{"compound": "bare (100) face of TiN", "system": "bis(ethylcyclopentadienyl)ruthenium adsorbed on a full inhibitor layer of iodoethane (bound by EtI → C2H5* + I*; 1.7 per nm²), less one molecule per cell,, simulation cell cross-section 1.78 nm²", "method": "r²SCAN+rVV10", "remark": "not checked against measurements", "molecular adsorption energy (negative if bound) [eV]": -1.54}